Computed values

[HSE06 hybrid DFT] mawbyite (PbFe2(AsO4)2(OH)2), (001) slab, terminated by a half layer of PbO2 over As, from the bulk band edges: electron affinity = 4.4 eV
[r²SCAN+rVV10] Bi(HSeO3)(SeO3) (Cc, #9): volume = 14 Å³ per atom
[r²SCAN+rVV10 with HSE06 band edges] CdZn3Se4 (P-4m2, #115), nitrogen substituting for selenium, at (0, 0.5, 0.62), Wyckoff 2g, synthesis conditions most conducive to this defect: formation energy with Fermi level at valence band top (charge +1) = 3.68 eV, formation energy with Fermi level at valence band top (charge 0) = 2.94 eV, formation energy with Fermi level at valence band top (charge -1) = 3.04 eV
[r²SCAN+rVV10] Ga(NH3)F3(100) surface (Aem2, #39), terminated by a half layer of F over H: filled surface states above valence top = 0.59 eV, tensile surface stress averaged over directions = 0.7 N/m
[r2SCAN meta-GGA] FeSb2O6(100) surface (P42/mnm, #136), terminated by 3 O over FeSb2: moment within spheres of topmost atoms (Fe) = 3.61 μB
[r²SCAN with HSE06 band edges] monoclinic ZnP2, silicon substituting for phosphorus, Wyckoff position 4e at (0.08, 0.74, 0.89): transition level above valence band (0/-1) = 0.93 eV, transition level below conduction band (0/-1) = 0.52 eV
[r2SCAN meta-GGA] 4H-SiC, silicon vacancy neighboring vanadium substituting for silicon (remark: V_Si–v_Si(+1) can rearrange into a lower defect; V_Si–v_Si(0) can rearrange into a lower defect; V_Si–v_Si can rearrange into a lower defect): transition level above valence band (+1/0) = -0.17 eV
[r2SCAN meta-GGA] UV2Al20 (Fd-3m), (110) surface, ending in half a plane of VAl over 2 Al: moment within spheres of topmost atoms (U) = 2.29 μB
[r²SCAN+rVV10 with HSE06 band edges] defect chalcopyrite ZnGa2Te4, gallium vacancy, Wyckoff position 2b at (0, 0, 0.5): unpaired electrons (charge -1) = 2, unpaired electrons (charge -2) = 1, unpaired electrons (charge -3) = 0.00
[r²SCAN with HSE06 band edges] Sc2SeS2 (Immm, #71), scandium self-interstitial, defect formation energy minimized over growth conditions (remark: further charges may be stable): formation energy with Fermi level at valence band top (charge +3) = -4.23 eV, formation energy with Fermi level at valence band top (charge +2) = -2.64 eV, formation energy with Fermi level at valence band top (charge +1) = -0.58 eV
[r²SCAN+rVV10] CaSn4Te5(001) surface (I4/mmm, #139), terminated by SnTe over SnTe and CaTe: surface energy = 0.3 J/m²
[r²SCAN+rVV10 with HSE06 band edges] Ga2AlSb3 (I-4m2, #119), oxygen substituting for antimony, 4f position, fractional coordinates 0, 0.5, 0.58, optimal growth conditions for forming this defect: formation energy with Fermi level in mid gap = 3.34 eV
[r²SCAN with HSE06 band edges] KAgO (I4/mmm, #139), strontium substituting for silver (remark: further charges may be stable): unpaired electrons (charge +1) = 0.00, unpaired electrons (charge 0) = 1
[r2SCAN meta-GGA] La3CuSiS7(10-10) surface (P63, #173), terminated by S over S and La: tensile surface stress averaged over directions = 0.6 N/m
[r²SCAN with HSE06 band edges] BiB2O4F (P32, #145), hydrogen in an interstitial position (remark: further charges may be stable): transition level above valence band (+1/-1) = 4.09 eV, transition level below conduction band (+1/-1) = 1.86 eV
[r2SCAN meta-GGA] Bi3NbO7(110) surface (C2221, #20), terminated by a half layer of O over Bi, Bi, a half layer of O and O: outer atoms move out from slab middle (O) = -0.35 Å